{"formula": "individual Ir ad-atom on Ir(111) whose topmost layer has one in four atoms replaced by W", "xc": "r2SCAN+rVV10", "remark": "the added element's arrangement is assumed", "distance to the nearest Ir atom (at the easiest hop's saddle) [Å]": 2.41, "height above the clean surface's outermost atom (at the easiest hop's saddle) [Å]": 1.93, "Bader charge (at the easiest hop's saddle) [e]": -0.13, "magnitude of its Hirshfeld spin moment (at the easiest hop's saddle) [μB]": 1.25}